{"compound": "YHf2SbO8", "space_group": "P1", "method": "r2SCAN with spin-orbit coupling", "overall single-axis fraction of the CBM spin texture (r2SCAN) [%]": 73, "valley splitting Δv of the valence band edge at the r²SCAN level [meV]": 0.000}